{"compound": "Al3Ca2", "space_group": "#43", "method": "DFT-r2SCAN", "magnetization M [Bohr magnetons per atom]": 0.00}
{"compound": "calcite-type VBO3", "space_group": "R-3c", "system": "temperature: 300, grain: 50", "method": "r²SCAN+U", "remark": "without scattering by spins", "largest principal value of the r2SCAN+U BTE lattice thermal conductivity tensor at 300 K [W/mK]": 32.62, "directionally averaged isotopically pure lattice thermal conductivity κ_lat at 300 K from the Boltzmann transport equation with r²SCAN+U [W/mK]": 32.44, "κph,a (300 K, r2SCAN+U BTE) [W/mK]": 32.62, "κ_lat,b (300 K, BTE, r²SCAN+U) [W/mK]": 32.62, "κL along c at 300 K (r2SCAN+U, phonon BTE) [W/mK]": 31.21}
{"compound": "Ba2Hf7O16", "space_group": "R-3", "method": "Boltzmann equation in r²SCAN", "fractional contribution of intermode tunnelling to κph at T = 300 K from the phonon Boltzmann equation in r2SCAN [%]": 13.99, "ratio of largest to smallest principal lattice thermal conductivity at 300 K from the phonon Boltzmann equation at the r²SCAN level": 1.56, "lattice contribution to the thermal conductivity along the least conducting axis at 300 K, calculated by solving the BTE with the r²SCAN functional [W/mK]": 3.93, "average frequency-normalised phonon broadening at 300 K at the r2SCAN level [%]": 2.7, "average lattice thermal conductivity at 300 K from the Boltzmann transport equation with r2SCAN [W/mK]": 4.67}
{"compound": "Ga4Zn9Te11", "space_group": "#8", "method": "DFT-r2SCAN", "calculated band gap Eg [eV]": 0.46}
{"compound": "alpha-GeTe", "space_group": "#160", "system": "temperature: 900, bands: hse06, carriers: electrons, doping: 19", "method": "r²SCAN's bands fitted to HSE06's (with spin-orbit coupling)", "HSE06 band gap of the underlying bands, including spin–orbit coupling [eV]": 0.61}
{"compound": "Y5Bi2O6F9", "space_group": "Pc", "method": "DFT-HSE06", "calculated band gap Eg [eV]": 4.87}
{"compound": "Be3TiO5", "space_group": "P21", "method": "DFT-r2SCAN", "calculated band gap Eg [eV]": 2.39}
{"compound": "Ag2ZnSiTe4", "space_group": "I-42m", "method": "r²SCAN+rVV10", "compression modulus [GPa]": 50}